Simulation summary

Formula	Symmetry	Case	Method	Remark	Result
HCl adsorbed on Si/Ti-terminated Ti5Si3(0001)	-	-	rev-vdW-DF2	the program warned about an electronic state	shortest Cl–Ti bond length between adsorbate and surface 2.64 Å; intra-adsorbate Cl–H bond length 1.30 Å
Ta 3-atom cluster on the bare (001) face of tetragonal W2N (β-Mo2N-type)	-	-	PBEsol	the surface is metastable, as it has a lower form; the same calculation in r2SCAN+rVV10 missed its lab check; reactions weren't searched for, so a lower one may exist	ΔE (surface-bond-breaking vs lowest-energy intact configuration) -1.98 eV
GaN (P63mc) with O on 2.08% of the N sites (9.2×10²⁰ cm⁻³)	-	periodic array of neutral dopants, at the undoped r2SCAN lattice, no spin-orbit coupling	TASK on r²SCAN geometries	the same calculation in HSE06 missed its lab check	m*_opt ∥ c (undoped host, rigid bands, same n) 0.374 m_0; m*_opt ⊥ c (undoped host, rigid bands, same n) 0.425 m_0
Sn-site Al in free-standing 1T-SnSe2 single layer	-	-	HSE06	such values missed their lab check	(+/-) CTL above the VBM 0.70 eV; (+/-) CTL below the CBM 0.82 eV; ε(+1/-1) − E_vac -5.88 eV
a 6-atom Ru cluster on bare rutile TiO2(110)	-	lowest form found, unreacted with the surface	PBEsol	the same calculation in r2SCAN+rVV10 missed its lab check; depends on the slab's thickness	binding energy per atom relative to isolated adatoms (positive = bound) 2.17 eV; energy to remove one atom from the cluster as an isolated adatom 3.35 eV; E/atom above the bulk metal 2.29 eV; per-atom atomisation energy of the adsorbed cluster into gas-phase atoms, leaving the clean slab 5.48 eV; ΔE of fission into supported clusters of size 4 and 2 3.66 eV; ΔE of fission into supported clusters of size 3 and 3 5.05 eV
α-phase Al2O3(0001) surface after hydroxylation, with an areal density of bridging OH of 15.3 nm⁻²	-	reaction O-H* + O-ZnEt* → (O)2Zn* + C2H6 (later ligand exchange; following O-H* + ZnEt2 → O-ZnEt* + C2H6; the grafted Zn is bonded to one O and two OH of the surface), 1.37 nm² cell	RPBE//r²SCAN+rVV10	r2SCAN+rVV10 missed its lab check on barriers	Ea 1.70 eV; reverse reaction barrier relative to the adsorbed product state 1.32 eV
TiN(111), with a full layer of O in the places of the next N, and H on one O in three	-	C atom (in C6H16N, which has no bond to the surface; bonded to 2 H, N and C; one of 3 alike) of reacted NEt3 (turned into C6H16N (with H from the slab, with no bond to the surface)), coverage 1.08 per nm²	r²SCAN ΔSCF on r²SCAN+rVV10 geometries	not checked against measurements; an idealized termination; other products may be lower	initial-state part of the C 1s shift (relative to C bonded to 2 H, N and C in gaseous NEt3, after adding the adsorbate-free surface's work function) 1.78 eV
self-trapped holes (a peroxide at charge +2) in amorphous In-Ga-Zn oxide (In:Ga:Zn = 10:1:1)	-	on atoms within a few Å of an O site at the top of the valence band, originally bonded to Zn at 1.91 Å, In at 2.09 Å, In at 2.11 Å	DD-PBE0	a learned potential made the glass; not checked against measurements, and a related check on crystals missed; a single hole may be bound too weakly; one site in one model; a lower form of another sort isn't counted	effective U of the defect -0.80 eV
interstitial H in amorphous In-Ga oxide (In:Ga = 2:1)	-	180-atom sample no. 2, Fermi level at the conduction band minimum, against ½H2	r2SCAN	a learned potential made the glass; not checked against measurements; the trap may ionise in a larger cell; includes a lasting rearrangement of the glass	formation energy of a hydroxyl with two nearby trapped electrons at the most stable site in charge state -1 0.92 eV
Al substituting for In near the a-Al2O3/a-In3GaZn2O8 interface	-	2.3 Å into the amorphous In3GaZn2O8 from interface 1	HISS	one site in one model; the same calculation in HSE06 missed its lab check	(+2/0) charge transition level above the a-In3GaZn2O8 VBM 1.53 eV
the reaction CH3NC(C)O* → CH3NCO* + C* on Ru(10-11)	-	-	RPBE//rev-vdW-DF2	not checked against measurements	reaction energy with each species adsorbed separately -0.56 eV
an interstitial O2 molecule in amorphous Ga-Zn oxide (Ga:Zn = 1:1)	-	at a site beside a void where it rests at charge 0 as a triplet O2 molecule, with O bonded to no metal, and O bonded to no metal	DD-PBE0	a learned potential made the glass; not checked against measurements, and a related check on crystals missed; one site in one model	(0/-) CTL below the CBM 1.18 eV
GaN(0001) with 75% of the surface Ga atoms terminated by OH and 25% by H2O	-	etch step *Ga + *OH + HI(g) → *Ga-I + H2O(g) (HI turning OH into H2O), 1.05 nm² cell	r²SCAN+rVV10	the polar slab has an unscreened field; the surface is metastable, as it has a lower form	zero-point correction to ΔEr, non-interacting reactants to non-interacting products 0.08 eV
Zn and Ge co-doped wurtzite GaN (4.17% and 4.17% of cation sites, respectively)	-	stress-free, one quasi-random Ga44Zn2Ge2N48 cell	HSE06	not checked against measurements	c-axis longitudinal speed of sound under open-circuit conditions 8.12 km/s
CH adsorbed on the Ir(111) surface with 5.8 preadsorbed CH per nm²	-	1.03 nm² cell	RPBE//rev-vdW-DF2	the same calculation in rev-vdW-DF2 missed its lab check on clean surfaces	formation energy ΔEf with respect to gaseous CH4 and H2 1.18 eV; adsorption energy relative to that on the clean surface (positive = destabilized) 0.35 eV
interstitial O in a stack of amorphous SiO2 sandwiched between Mo(110) electrodes, with an excess of 1.8 O per nm²	-	1.4 Å from the electrode's outer plane at interface 2, 8.9×10¹³ per cm²	LAK	one site in one model; includes a wider rearrangement of the stack; only its sign was checked against measurements	Δφbn (positive if EWF rises) 0.01 eV
a-InGaZnO4 (cooling rate 3 K/ps)	-	Ga atom (neighbours O at 1.81, 1.85 and 1.88 Å; nearest metal Ga at 2.55 Å; 1.89 Å from the defect) with the most spin in its sphere at an O vacancy (charge +1; the missing O was bonded to 3 Ga; nearest metals Ga at 1.9 Å, Ga at 1.9 Å, Ga at 2.2 Å, Ga at 2.9 Å and Zn at 3.4 Å)	r2SCAN	a learned potential made the glass; this form is never the stable one in HSE06	site-projected s spin magnetisation (PAW sphere) 0.072 electrons; p contribution to the atom's net spin in its projector augmented-wave (PAW) sphere 0.118 electrons; d component of the site-projected spin magnetisation (PAW sphere) 0.015 electrons
reaction star-C4* → CCC* + C* on Si-terminated C54-TiSi2(111)	-	star-C4: three bare carbon atoms around a fourth	r²SCAN+rVV10//rev-vdW-DF2	the same calculation in rev-vdW-DF2 missed its lab check; the surface itself rearranges	activation energy from the adsorbed reactant 1.14 eV
CH3C(CH2)(CH3)N(a) → CH3C(CH2)CH3(a) + N(a) on the Si-terminated (10-12) face of TaSi2	-	-	harmonic transition-state theory on rev-vdW-DF2	this method missed its lab check on barriers; the surface itself rearranges; the barrier may be far too high, as the path may not begin at the reactant's lowest pose	decadic logarithm of the forward rate coefficient in s⁻¹ at 200 °C 6.0; decadic logarithm of the forward rate coefficient in s⁻¹ at 300 °C 7.4; decadic logarithm of the forward rate coefficient in s⁻¹ at 400 °C 8.4; log10 of the site-normalized backward rate constant in s⁻¹ at unit coverages, 300 °C 8.7
SrAl2Ge2	P-3m1, No. 164	r2SCAN structure	PBEsol	it has a gap, or nearly one, in some functional, so may be no metal	Sharvin conductance per unit area through the (0001) plane 0.0598 ×10¹⁵ S/m²; Sharvin conductance per unit area through the (10-10) plane 0.106 ×10¹⁵ S/m²; Sharvin conductance per unit area through the (11-20) plane 0.108 ×10¹⁵ S/m²; Sharvin conductance per unit area through the (10-11) plane 0.0999 ×10¹⁵ S/m²
interstitial H in amorphous In-Ga-Zn-O with an In:Ga:Zn atomic ratio of 1:2:1	-	-	DD-PBE0	a learned potential made the glass; not checked against measurements; some of its traps are shallow in r2SCAN, and may ionise in a larger cell	standard deviation among sites of the thermodynamic charge transition level (+1/-1) 0.25 eV; standard deviation over sites of the transition level ε(+1/-1), including any exothermic hop at each charge 0.25 eV
bare wurtzite ZnO(10-10)	-	ordered monolayer of the phosphonic acid C4H11O3P (R-PO(OH)2 → RPO3H* + H*, R = butyl, H* on a surface anion), 3.98 molecules per nm², 2 per cell	optB88-vdW on rev-vdW-DF2 geometries	this kind of calculation missed its lab check; such changes were mostly too negative; a proton has passed between the heads, so the equation gives their average form	coating-induced vacuum level shift without band bending -0.29 eV
bare Si(100), with buckled dimers (p(2×2))	-	C atom (bonded to 2 H, C and S) of intact adsorbed BuSH, coverage 0.85 per nm²	r²SCAN ΔSCF on r²SCAN+rVV10 geometries	its lab check passed, but had no case like this; less sure, as electrons probably drifted into a level that the hole pulls down	C 1s core ionization energy (relative to the vacuum level of the surface with no adsorbate, calibrated using one experimental peak) 290.59 eV
Zn interstitial in a-TaN	-	relaxed from the largest voids, mean over sites	r2SCAN	a learned potential made the glass	Bader charge of Zn at the transition state of the easiest hop 0.51 e; volume assigned to zinc by Bader partitioning at the transition state of the lowest-activation-energy hop 12.0 Å3; magnetic moment of Zn at the saddle point of the lowest-barrier hop 0.0 Bohr magnetons; first-neighbor distance of Zn at the saddle of the hop with the lowest activation energy 1.96 Å